Simulation summary

- Ge1 Sc2 Se4, 2D form: HSE06 (remark: doubtful) ionization energy 5.3 eV
- Br2 Co1 Cr1 S2, 2D form, uniaxially strained by +2% along a shortest lattice vector, transverse dimensions unchanged: PBEsol ionization energy 5.6 eV